Computed values

crystal  space group  system  functional  remark  result
CsNdMnS3  Cmcm  (130) surface  r2SCAN+rVV10  -  surface energy 0.5 J/m2
HfWSi  Pnma, No. 62  -  r2SCAN  -  ratio of the two largest principal plasma energies (smaller/larger) 0.88; flat-surface absorptance averaged over the solar spectrum 45 %; luminous transmittance in daylight (200 nm film) 0.00 %; LSPR quality factor −ε′/ε″ (λ = 555 nm) 0.00; reflectivity at 555 nm 50 %; polarised reflectance contrast ΔR at 555 nm 2 points
CuCrTiS4  Imma  -  r2SCAN, with independent particles  -  k_film(365 nm) 1.53; index of refraction of the film at 365 nm 2.89
BaPd2Zn2  Fddd, No. 70  -  r2SCAN  -  shear modulus 10 GPa; tensile modulus 28 GPa
Bi2ScS4Cl  C2/m  -  derived from AMSET without the carriers' screening of phonons (r2SCAN's bands fitted to HSE06's, with spin-orbit coupling), and from the phonons' Boltzmann equation (r2SCAN+rVV10)  -  peak dimensionless figure of merit for electron carriers at 300 K with the calculated phonon thermal conductivity κ_ph 0.0309
SrLaTe2  P-3m1, No. 164  -  r2SCAN+rVV10  -  net magnetic moment μ 0.0 μB per atom
orthorhombic MnCoGe  -  -  r2SCAN  -  mass density 7.96 g/cm3; decomposition energy ΔE_d (compound minus competing phases) 21 meV per atom; cohesive energy 4.17 eV per atom; total DOS at the Fermi energy 0.16 per eV per atom
In2Ga  I4/mcm, No. 140  -  r2SCAN+rVV10  -  bulk modulus B 49 GPa
inverse trirutile Cr2WO6  P42/mnm  -  r2SCAN+U  without scattering by spins  a-axis lattice thermal conductivity κ_lat at 300 K (r2SCAN+U, phonon BTE) 25.87 W m⁻¹ K⁻¹; b-axis lattice thermal conductivity κ_l at T = 300 K from Boltzmann transport theory at the r²SCAN+U level 25.87 W m⁻¹ K⁻¹; lattice thermal conductivity along the c axis at 300 K (BTE, r2SCAN+U) 28.15 W m⁻¹ K⁻¹; lattice thermal conductivity along the most conductive direction at 300 K (BTE, r2SCAN+U) 28.15 W m⁻¹ K⁻¹; average lattice thermal conductivity of the isotopically pure crystal at 300 K (BTE, r2SCAN+U) 27.00 W m⁻¹ K⁻¹
NbVO4  C2/m, No. 12  -  r2SCAN+U  -  net magnetic moment μ 0.0 μB per atom
cesium hexafluorohafnate  P-3m1, No. 164  -  r2SCAN0  -  E_form -3.8 eV per atom
K2MnTe2  Ibam  -  r2SCAN  -  mass density 3.54 g/cm3; decomposition energy ΔE_d (compound minus competing phases) -39 meV per atom; cohesive energy 2.99 eV per atom